{"compound": "unsupported (101) nanosheet comprising 2 cationic layers of t-Hf0.5Zr0.5O2 (P42/nmc)", "system": "hkl relative to a 3.6 Å × 3.6 Å × 5.2 Å cell, alternating Hf and Zr cation planes, each surface covered with 4 H2O per 45 Å² cell", "method": "r2SCAN+rVV10", "remark": "not checked against measurements", "mean cation Bader charge in cation layer 1 (counted from the surface, mean of both faces) [e]": 2.68}
{"compound": "substrate-free ZrO2 film 5 cation layers thick, cut parallel to the (-111) plane of the monoclinic P21/c crystal", "system": "O adatoms bound as peroxide, 1 per 44 Å² on each surface", "method": "r2SCAN+rVV10", "remark": "not checked against measurements", "mean cation Bader charge in cation layer 1 (counted from the surface, mean of both faces) [e]": 2.64, "mean cation Bader charge in cation layer 2 (counted from the surface, mean of both faces) [e]": 2.68, "mean cation Bader charge in cation layer 3 (counted from the surface, mean of both faces) [e]": 2.67}
{"compound": "substrate-free HfO2 film 6 cation layers thick, cut parallel to the (100) plane of the monoclinic P21/c crystal", "system": "each surface carrying 2 added HF per 27 Å²", "method": "r2SCAN+rVV10", "remark": "not checked against measurements", "mean cation Bader charge in cation layer 1 (counted from the surface, mean of both faces) [e]": 2.70, "mean cation Bader charge in cation layer 2 (counted from the surface, mean of both faces) [e]": 2.66, "mean cation Bader charge in cation layer 3 (counted from the surface, mean of both faces) [e]": 2.65}
{"compound": "a free-standing (101) film of 6 cation layers cut from rutile (P42/mnm) TiO2", "system": "2×1 cell, with 2 × (O replaced by NH) on each face per 50 Å² cell", "method": "r2SCAN+rVV10", "remark": "not checked against measurements", "mean cation Bader charge in cation layer 1 (counted from the surface, mean of both faces) [e]": 2.24, "mean cation Bader charge in cation layer 2 (counted from the surface, mean of both faces) [e]": 2.33, "mean cation Bader charge in cation layer 3 (counted from the surface, mean of both faces) [e]": 2.36}
{"compound": "isolated AlN(11-20) slab of 10 cation planes built from the P6_3mc wurtzite phase", "system": "each surface carrying 3 added H2O per 27 Å²", "method": "r2SCAN+rVV10", "remark": "not checked against measurements", "mean cation Bader charge in cation layer 1 (counted from the surface, mean of both faces) [e]": 2.46, "mean cation Bader charge in cation layer 2 (counted from the surface, mean of both faces) [e]": 2.44, "mean cation Bader charge in cation layer 3 (counted from the surface, mean of both faces) [e]": 2.42, "mean cation Bader charge in cation layer 4 (counted from the surface, mean of both faces) [e]": 2.42, "mean cation Bader charge in cation layer 5 (counted from the surface, mean of both faces) [e]": 2.42}
{"compound": "isolated ZnO(0001) slab of 3 cation planes built from the P6_3mc wurtzite phase", "system": "2×2 surface unit cell (36 Å²) with 2 each of OH⁻ and H⁺ adsorbed on the positive and negative sides, respectively", "method": "r2SCAN+rVV10", "remark": "not checked against measurements", "mean cation Bader charge in cation layer 1 (counted from the polarization's positive face) [e]": 1.29, "mean cation Bader charge in cation layer 2 (counted from the polarization's positive face) [e]": 1.27, "mean cation Bader charge in cation layer 3 (counted from the polarization's positive face) [e]": 1.26}
{"compound": "(001)-oriented freestanding β-Ga2O3 (C2/m) film 6 cation layers thick", "system": "2 H2O adsorbed per side per 37 Å², (2×1) surface unit cell, indices of the 12.2 × 3.0 × 5.8 Å bulk cell", "method": "r2SCAN+rVV10", "remark": "not checked against measurements", "mean cation Bader charge in cation layer 1 (counted from the surface, mean of both faces) [e]": 1.96, "mean cation Bader charge in cation layer 2 (counted from the surface, mean of both faces) [e]": 1.96, "mean cation Bader charge in cation layer 3 (counted from the surface, mean of both faces) [e]": 1.96}